Computed values

We ran HSE06 on an N dangling bond (backed by two Si) with O in place of the N near the interface of nitrided SiO2 on Si(110) (0.2 Å into the Si from interface 2) (remark: one site in one model; the defect moves or rebonds away from this site; not checked against measurements) and found that its passivation reaction energy (negative if exothermic) exchanging atoms with O2 molecules and N2 molecules at a Fermi level at mid-gap of Si is -3.59 eV.